## RhHfAs, (10-10) slab, about 11 Å thick (on the ordered crystal's own axes), with Ti for the outermost Hf
r2SCAN meta-GGA results
density of states within about 0.2 eV of the Fermi level: 0.612 states/eV per atom

## monoclinic ordered Sn0.25Si0.75 [C2/m]
r2SCAN meta-GGA results
lattice constant a: 15.11 Å
lattice constant b: 3.974 Å
lattice constant c: 6.999 Å
β of the conventional cell: 117.5 °

## orthorhombic Ag2SrGeS4 [I222]
EV93 results
median energy of the optical transitions: 5.932 eV

## trigonal TiP2O6F2 [P-3], Si-on-P substitution (Si_P), 1 in 6
HSE06+D3(BJ) results
calculated gap between filled and empty levels: 0.000 eV

## Sc2ZrO [P63/mmc]
r2SCAN meta-GGA results
volume: 17 Å³/atom

## trigonal Pb2MgS2Se [P3m1]
PET-OMat-S (machine-learned potential) results
volume: 25 Å³/atom

## orthorhombic dicalcium cuprate [Immm]
vdW-DF-C09 results
density of states within about 0.4 eV of the Fermi level: 0.125 states/eV per atom

## ScSiSe3, Ge substituting for Si in a sheet, 1 in 8
SG4 results
substitution energy: 0.5 eV

## CsHg2GaSe4 [I222], (001) surface, 4.6 Å film
DFT (PBEsol) results
calculated smallest direct gap: 2.258 eV

## monoclinic Al2Sc2Y3N7 [C2/m], S-on-N substitution (S_N) (next to 3 Al and 3 Y), 1 in 21
MS-B86bl results
remark: doubtful: it includes the strain energy of another functional's geometry
substitution energy: 0.1 eV

## cubic CrSc2H6 [Fm-3m]
AM05 results
calculated widest gap near the Fermi level: 0.528 eV
calculated gap between filled and empty levels: 0.528 eV

## monoclinic Al4CuPt(1 0 0) [C2/m], 20.2 Å film
HSEsol results
calculated band gap: 0.0 eV

## BV2 [P-3m1]
r2SCAN meta-GGA results
density of states within about 0.4 eV of the Fermi level: 0.675 states/eV per atom

## cubic RhCaP(0 0 1) [P213], 12.3 Å film
DFT (PBEsol) results
work function: 3.9 eV

## tetragonal Au4PtSc5(1 1 0) [P4/mmm], 9.4 Å film
r2SCAN meta-GGA results
surface energy: 1.2 J/m2

## Cs2RbTiF6 [I4/m], O substituting for F (6-fold site), 1 in 18
DFT (PBEsol) results
density of states within about 0.4 eV of the Fermi level: 0.336 states/eV per atom
spin polarisation near the Fermi level: 88.90 %
net spin moment of the cell: 2 μB
largest spin moment on one atom: 0.681 μB

## hexagonal Al3Rh2Hf3 [P-62m], Ge-on-Al substitution (Ge_Al), 1 in 9
MACE-MPA-0 (machine-learned potential) results
substitution energy: -0.1 eV

## GaAlNAs [Pmn21], (100) surface, 3.5 Å film
r2SCAN+D4 results
electron affinity: 3.4 eV

## tetragonal Pd9ZrLa2 [P4/mmm], neutral Pd monovacancy (V_Pd) (site 4 of 4), 24-atom cell
DFT (PBEsol) results
density of states within about 0.4 eV of the Fermi level: 0.225 states/eV per atom

## BaSrMgIn [F-43m], (110) surface, 11.7 Å film
EV93 results
density of states within about 0.2 eV of the Fermi level: 0.729 states/eV per atom

## Cu2Sb2SeSTe2 [P2/m]
OFR2 results
remark: doubtful
hole mass (harmonic mean over directions): 0.540 m_e

## rhombohedral Sn2In4Ag3Au3Pd3 [R3]
HSE06 hybrid DFT results
volume: 20 Å³/atom

## tetragonal InPt2Ce2 [P4/mbm]
PET-OMat-S (machine-learned potential) results
formation energy: -1.0 eV/atom

## orthorhombic TaCa2Na3O6(0 0 1) [Fddd], 4.9 Å film
HSE06 hybrid DFT results
mean distance to the nearest neighbour: 2.125 Å
distance between the film's outermost nuclei: 3.181 Å
shortest distance between two atoms: 1.984 Å

## orthorhombic Bi3SbS6(1 1 0) [Cmc21], 8.5 Å film
sX-LDA results
electron affinity: 3.9 eV

## WSTe, neutral W vacancy (12-fold site) in a sheet, 36-atom cell
HSE06 hybrid DFT results
ionization energy: 5.2 eV

## Sc4RhPd3 [P4/mmm]
PET-MAD-S 1.6 (machine-learned potential) results
lowest optical phonon at the zone centre (negative if imaginary): 59.15 cm⁻¹

## hexagonal Ni12Sc2P7 [P-6], neutral P monovacancy (V_P) (3-fold site), 42-atom cell
r2SCAN+rVV10 results
density of states within about 0.4 eV of the Fermi level: 0.535 states/eV per atom

## trigonal Sn3Sb2Se6 [P-31m], Cu-on-Sn substitution (Cu_Sn) (site 2 of 2), 1 in 9
DFT (PBEsol) results
substitution energy: 0.9 eV

## NiIr2Ge4, (001) slab, about 11 Å thick (on the ordered crystal's own axes), with Pt for the outermost Ir
MS1 results
density of states within about 0.2 eV of the Fermi level: 0.402 states/eV per atom

## monoclinic SrH2PbO2Br2(0 1 0) [Cm], 6.0 Å film
DFT (PBEsol) results
surface energy: 0.5 J/m2

## RhNiAl2 [P4/mmm], neutral Al-on-Ni antisite (next to 8 Al, 1 Ni and 5 Rh), 24-atom cell, from the pure elements
r2SCAN meta-GGA results
formation energy: 1.5 eV